At the MACE-MPA-0 (machine-learned potential) level, Ba₂TaNbO₆ (P4/mmm) (superlattice with a 1 + 1 repeat) shows a bulk modulus B0 of 157 GPa. According to PBEsol, PtPdNiAl (Pmmm) has an atomic volume of 13.3 Å3/atom. According to PET-OMAD-S (machine-learned potential), Y2Si3Ge3 (Amm2) (1 + 1 superlattice) has a Debye temperature from elastic constants of 408.4 K. At the PBEsol level, Ta₃Ga (Cmcm) shows an average DOS within approximately ±0.4 eV of the Fermi level of 0.574 states/eV per atom.